transition-state theory on rev-vdW-DF2//r2SCAN+rVV10 gives the reaction O-InMe2* + MeOH → O-InMe(OMe)* + CH4 (co-reactant's ligand exchange; following O-H* + InMe3 → O-InMe2* + CH4; the grafted In is bonded to one O and one OH of the surface) on α-cristobalite SiO2(101) at a hydroxyl coverage of 4.9 nm⁻² (one OH per silanol Si) (periodic cell with a 1.63 nm² cross section) (remark: r2SCAN+rVV10 missed its lab check on barriers) a base-10 logarithm of the forward reaction rate constant (s⁻¹) from the adsorbed complex at 100 °C of -1.7, a base-10 logarithm of the forward reaction rate constant (s⁻¹) from the adsorbed complex at 200 °C of 1.2, a base-10 logarithm of the forward reaction rate constant (s⁻¹) from the adsorbed complex at 300 °C of 3.2 and a base-10 logarithm of the forward reaction rate constant (s⁻¹) from the adsorbed complex at 400 °C of 4.5.